At the LAK level, Al substituting for Sn (site 3 of 3) in Sn3Ge5 (space group Cm) (1 in 12) shows a density of states N(E) averaged over approximately EF ± 0.4 eV of 0.115 states/eV per atom. At the GFN1-xTB (tight binding) level, Ge5Si9C2 (space group Pmm2) shows a density of states N(E) averaged over approximately EF ± 0.4 eV of 0.100 states/eV per atom. At the r2SCAN level, bcc Na (remark: doubtful) shows a density of states N(E) averaged over approximately EF ± 0.4 eV of 0.516 states/eV per atom. At the LDA (VWN) level, hexagonal LaB2 (space group P6/mmm) shows a density of states N(E) averaged over approximately EF ± 0.4 eV of 0.573 states/eV per atom. At the HISS level, Eu substituting for Sr (Eu(Sr)) (14-fold site) in hexagonal Sr5Bi3 (space group P6_3/mcm) (1 out of 20) (remark: doubtful: the cells may be in different spin or electronic states, so their differences needn't come from the stated change) shows a density of states N(E) averaged over approximately EF ± 0.4 eV of 0.050 states/eV per atom. At the PBEsol level, cubic TaMn4Ru (space group F-43m) shows a density of states N(E) averaged over approximately EF ± 0.4 eV of 1.206 states/eV per atom. At the r2SCAN+D3(BJ) level, monoclinic Ti2S3Te (space group Pm) shows a density of states N(E) averaged over approximately EF ± 0.4 eV of 0.345 states/eV per atom. According to r2SCAN, Mg substituting for Ag (Mg(Ag)) in a sheet of Ag2TcBr6 (1 out of 8) has a density of states N(E) averaged over approximately EF ± 0.4 eV of 0.819 states/eV per atom. According to HSE03, S substituting for N (S(N)) (site 3 of 4) in tetragonal HfTi5N6 (space group P4/mmm) (1 out of 24) has a density of states N(E) averaged over approximately EF ± 0.4 eV of 0.341 states/eV per atom. At the r2SCAN level, orthorhombic Sr2Mg2GaSn (space group Pmc2_1) shows a density of states N(E) averaged over approximately EF ± 0.4 eV of 0.467 states/eV per atom and a mixing enthalpy with respect to Pnma SrMgSn and Pnma SrMgGa of 10.30 meV/atom. According to PBEsol, cubic ZrTaCo4 (space group F-43m) (remark: doubtful: the average over energy may be far from the value at the Fermi level itself, and can even change the other way) has a density of states N(E) averaged over approximately EF ± 0.4 eV of 1.334 states/eV per atom. At the N12 level, Ti substituting for Mn (Ti(Mn)) in tetragonal BaSrMn2O5 (space group P4/mmm) (1 out of 8) (remark: not the ground state) shows a density of states N(E) averaged over approximately EF ± 0.4 eV of 0.278 states/eV per atom, a spin polarisation near the Fermi level of 14.37 %, a total magnetic moment per cell of 27.48 μ_B and a maximum atom-resolved spin moment of 3.540 μ_B. At the r2SCAN+SOC level, Au substituting for Zn (Au(Zn)) (12-fold site) in monoclinic AgCu4Zn8 (space group C2/m) (1 out of 16) shows a density of states N(E) averaged over approximately EF ± 0.4 eV of 0.231 states/eV per atom. At the PBEsol level, orthorhombic Sr2Ir3AuGa4 (space group C222) shows a density of states N(E) averaged over approximately EF ± 0.4 eV of 0.465 states/eV per atom. At the LDA level, tetragonal Co2ZrSi2 (space group I4/mmm) shows a density of states N(E) averaged over approximately EF ± 0.4 eV of 0.554 states/eV per atom. At the r2SCAN level, a neutral Al vacancy defect (Vac(Al)) (site 2 of 2) in orthorhombic Nb12InAl3 (space group Pmmm) (32-atom supercell) shows a density of states N(E) averaged over approximately EF ± 0.4 eV of 1.160 states/eV per atom.